| formula | case | functional | remark | distance between C and Si at the transition state, the shorter of two bonds the reaction forms [Å] | distance between C and Si at the transition state, the longer of two bonds the reaction forms [Å] | lower limit of the transition-state imaginary frequency [cm⁻¹] |
|---|---|---|---|---|---|---|
| clean Si(001)-(2×1) with rebonded SB steps | reaction C2H2(g) → C2H2* (addition to dangling bonds; one C atom bonds to each site) at two neighbouring rebonded atoms at a step's foot (bare Si and bare Si), 4.73 nm² surface cell | r2SCAN+rVV10 | the saddle may be that of another motion; the steps were kept buckled, though a level form with spins is lower in some methods | 2.04 | 3.66 | 38 |